First-principles data

SrSc2IrO6 (Pmc21) was studied in DFT (r2SCAN), where its density equals 6.20 g/cm³, its energy above competing phases equals 117 meV/atom, its cohesive energy equals 6.16 eV/atom and its states at Fermi level equals 0.13 per eV per atom.